Calculated properties

Compound; System; Functional; Remark; Transition level above valence band of GaAs (-1/-2) [eV]; Transition level above valence band of GaAs (-2/-3) [eV]
an As vacancy near the interface of Al2O3 on As-terminated GaAs(001); 6.5 Å into the GaAs from interface 1, the upper As-terminated (001) face of GaAs against Al2O3, at a site bonded to 4 Ga; TASK; "one site in one model; a metastable level in HSE06; the defect moves or rebonds away from this site; not converged with the cell's size; the same calculation in HSE06 missed its lab check"; 0.70; 0.46